{"formula": "m-zirconium oxide", "case": "Mn-on-Zr substitution, charge +1, spin 2, about C1 symmetry, nucleus: O with 3 Zr at 2.05 to 2.19 Å, 4.1 Å from the atom with the most spin", "xc": "PBEsol on HSE06 geometries", "isotropic part of the ¹⁷O hyperfine tensor [MHz]": -1.17, "anisotropic ¹⁷O hyperfine coupling constant b (A∥ = a + 2b) [MHz]": -2.34, "¹⁷O quadrupole coupling constant [MHz]": 0.82, "net spin within the atom's Voronoi cell [electrons]": 0.057}